Simulation summary

WC run on RuSrGe3 (I4mm, No. 107), (1 0 0)-oriented surface, film thickness 13.3 Å (remark: doubtful: it includes the strain energy of another functional's geometry) finished: surface energy = 1.01 J/m2